Computed values

At the PET-OMat-S (machine-learned potential) level, ordered InSe0.5S0.5 (100) (Pmn2_1, No. 31) (8.1 Å film) shows a specific surface energy of 0.35 J m⁻².

According to SevenNet-0 (machine-learned potential), the (11-20) surface of LaYO3 (P3m1) (7.6 Å film) has a specific surface energy of 0.94 J m⁻².

According to DFT-PBE, CrWB2 (010) (Amm2, No. 38) (7.6 Å film) (remark: doubtful) has a specific surface energy of 3.89 J m⁻².

At the PET-OMAD-S (machine-learned potential) level, chalcopyrite CuBS2 (110) (7.1 Å film) shows a specific surface energy of 0.42 J m⁻².

According to CHGNet 0.3.0 (machine-learned potential), the (0001) surface of alpha-Ti (P63/mmc) (9.2 Å film) has a specific surface energy of 0.63 J m⁻². When Ti (P63/mmc) is measured, the mean surface energy is 1.7 J/m².

According to DFT-PBEsol, the (010) surface of HfZrTiN3 (Imm2) (6.7 Å film) has a specific surface energy of 1.58 J m⁻².

At the DFT-PBEsol level, rhombohedral In2O3 (0001) (4.9 Å film) shows a specific surface energy of 1.25 J m⁻².

At the DFT-PBE level, zinc-blende TiC (110) (6.7 Å film) shows a specific surface energy of 1.88 J m⁻². Measurements on TiC (Fm-3m) find a mean surface energy of 1.19 J/m² (polycrystal).

According to r2SCAN+D3(BJ), NaH (110) (Fm-3m, No. 225) (11.9 Å film) (remark: doubtful: it includes the strain energy of another functional's geometry) has a specific surface energy of 0.65 J m⁻².

According to WC, the (11-20) surface of TaCu (R-3m) (5.6 Å film) (remark: doubtful: it includes the strain energy of another functional's geometry) has a specific surface energy of 2.34 J m⁻².

At the SevenNet-l3i5 (machine-learned potential) level, Li2GeO3 (100) (Cmc2_1, No. 36) (9.6 Å film) shows a specific surface energy of 0.56 J m⁻².

According to MEAM (force field), hcp Y (0001) (P6_3/mmc, No. 194) (11.1 Å film) has a specific surface energy of 1.66 J m⁻².

At the DFT-PBEsol level, the (11-20) surface of PdTeSe (P3m1) (9.8 Å film) shows a specific surface energy of 0.77 J m⁻².

According to DFT (LDA), HfNbC2 (110) (P4/mmm, No. 123) (6.8 Å film) (remark: doubtful: it includes the strain energy of another functional's geometry) has a specific surface energy of 1.89 J m⁻².

At the DFT-PBE level, the (11-20) surface of Ge3C (P-6m2) (3.6 Å film) (remark: doubtful: it includes the strain energy of another functional's geometry) shows a specific surface energy of 0.17 J m⁻².

At the DFT-PBEsol level, CoNiSi4 (11-20) (R-3m, No. 166) (3.8 Å film) shows a specific surface energy of 1.74 J m⁻².

At the DFT-PBE level, SiGeN2O (100) (P2_1, No. 4) (4.8 Å film) shows a specific surface energy of 1.54 J m⁻².

At the DFT-PBEsol level, TaW2 (001) (Fmmm, No. 69) (6.7 Å film) shows a specific surface energy of 3.62 J m⁻².

At the DFT-PBEsol level, Pt2Ni3 (001) (C2/m, No. 12) (8.3 Å film) shows a specific surface energy of 2.49 J m⁻².

At the rigid-ion Morse (force field) level, the (010) surface of Mg3Zn2O5 (Immm) (6.4 Å film) shows a specific surface energy of 1.07 J m⁻².

At the PBE+U level, ordered Mg0.5Zn0.5S0.5Se0.5 (11-20) (P3m1, No. 156) (6.1 Å film) (remark: doubtful: it includes the strain energy of another functional's geometry) shows a specific surface energy of 0.44 J m⁻².

According to DFT-r2SCAN, the (11-20) surface of TaW2MoN4 (P3m1) (5.7 Å film) (remark: doubtful: it includes the strain energy of another functional's geometry) has a specific surface energy of 2.57 J m⁻².

According to PET-OMat-S (machine-learned potential), IrPdSi2 (010) (Pmn2_1, No. 31) (10.8 Å film) has a specific surface energy of 1.89 J m⁻².

At the PET-OMAD-S (machine-learned potential) level, PdSn4 (110) (Ccce, No. 68) (11.2 Å film) shows a specific surface energy of 0.65 J m⁻².